PW91 predicts that a Ta_{V} center in VCo₂Sn [Fm3̄m] (1 in 8) has a total magnetic moment per cell of 23.99 μ_B and a highest spin magnetic moment among all atomic sites of 1.117 μ_B.
vdW-DF-C09 predicts that a V_{Ga}× center in a sheet of InGaSSe (36-atom cell) has a total magnetic moment per cell of 1 μ_B and a highest spin magnetic moment among all atomic sites of 0.047 μ_B.
MS2 predicts that a Sb_{S} center (site 2 of 3) in CdZn₅S₃Se₃ [P3m1] (1 in 9) (remark: doubtful: the moment doesn't fit the electron count, so bands are partly filled on this k-mesh) has a total magnetic moment per cell of 0.556 μ_B and a highest spin magnetic moment among all atomic sites of 0.113 μ_B.
r2SCAN+D3(BJ) predicts that N substituting for O in AlOCl [Pmmn] (1 in 8) has a total magnetic moment per cell of 0.998 μ_B and a highest spin magnetic moment among all atomic sites of 0.513 μ_B.
PBE predicts that a Liᵢ× center in B1 yttrium nitride (32-atom cell) (remark: doubtful) has a total magnetic moment per cell of 0.308 μ_B and a highest spin magnetic moment among all atomic sites of 0.005 μ_B.
PBE+D3(BJ) gives a v_{S}× center (site 3 of 4) in VW₂NbS₈ [Pmm2] (24-atom cell) (remark: doubtful) a total magnetic moment per cell of 2.284 μ_B.
LDA predicts that a V_{Bi}× center in a sheet of BiSbTe₃ (20-atom cell) (remark: doubtful: the moment doesn't fit the electron count, so bands are partly filled on this k-mesh) has a total magnetic moment per cell of 0.753 μ_B and a highest spin magnetic moment among all atomic sites of 0.117 μ_B.
r2SCAN predicts that Se substituting for S (next to 2 Hg and 2 Mn) in MnHg2S3 [I-4m2] (1 in 12) has a total magnetic moment per cell of 0.000 μ_B and a highest spin magnetic moment among all atomic sites of 4.040 μ_B.
r2SCAN+rVV10 predicts that a V_{Ti}× center (site 2 of 2) in Pb₃ZrTi₂O₉ [P4mm] (30-atom cell) (remark: doubtful: the moment doesn't fit the electron count, so bands are partly filled on this k-mesh) has a total magnetic moment per cell of 1.16 μ_B and a highest spin magnetic moment among all atomic sites of 0.684 μ_B.
LDA predicts that a V_{Al}× center in YSc₂AlN₄ [R3m] (32-atom cell) (remark: doubtful) has a total magnetic moment per cell of 0.263 μ_B and a highest spin magnetic moment among all atomic sites of 0.040 μ_B.
rSCAN predicts that a neutral O vacancy in scheelite-type LuVO4 [I41/a] (24-atom cell) has a total magnetic moment per cell of 2 μ_B and a highest spin magnetic moment among all atomic sites of 1.485 μ_B.
PBE gives a Bᵢ× center in half-Heusler YNiBi (24-atom cell) (remark: doubtful) a total magnetic moment per cell of 0.430 μ_B and a highest spin magnetic moment among all atomic sites of 0.128 μ_B.